First-principles data

At the r²SCAN level, In2GeS in I-42d (temperature: 600, carriers: holes, doping: 19) shows a p-type power factor anisotropy at 600 K (AMSET, best-axis peak over worst-axis value at the same doping) of 1.3, a peak p-type ZT at 600 K with an assumed lattice thermal conductivity of 1.23, a hole deformation potential of 1.0 eV and a high-frequency dielectric constant used as input to AMSET of 11.9. According to r²SCAN, tetragonal HgCu2SiS4 in I-42m (temperature: 600, carriers: holes, doping: 19) has a p-type power factor anisotropy at 600 K (AMSET, best-axis peak over worst-axis value at the same doping) of 1.7, a peak p-type ZT at 600 K with an assumed lattice thermal conductivity of 0.74, a hole deformation potential of 1.5 eV, a high-frequency dielectric constant used as input to AMSET of 8.3, a low-frequency dielectric constant used as input to AMSET of 13.0 and an effective polar-optical-phonon (POP) energy of 19 meV.